Calculated properties

When B22P3Se4 in P-3m1 is calculated with DFT-r2SCAN, the bulk modulus B is 66 GPa.

We ran DFT-r2SCAN on La3Ti2Ge2Si2N11 in Pba2 and found that its atomic volume is 14.0 Å³ per atom.

When Sc3GeB in P4/mbm is calculated with DFT-r2SCAN, the density is 3.80 g/cc, the cohesion energy is 5.03 eV per atom and the DOS(EF) is 0.196 per eV per atom.

We ran rev-vdW-DF2 on Hf2CS2 in P-3m1 and found that its heat of formation is -1.30 eV per atom.